SnPbSi4C5Ge (Cm, #8) by LAK (remark: doubtful: it includes the strain energy of another functional's geometry) => energy of mixing from Sn2Si4C5Ge and Pb2Si4C5Ge in the Cm structure 100.1 meV/atom